crystal; space group; functional; lightness (L*); CIELAB a*; b*; CIELAB chroma C*
Sr2Pd4GaSi3; P-4m2; r²SCAN; 87; -4; 12; 13
Zr4ZnIn; C2/m; r²SCAN; 76; 3; -4; 5
YMgIn2; P4/mmm; r²SCAN; 86; -2; 2; 3
Sc3Ni8Al; R3m; r²SCAN; 80; 3; 3; 4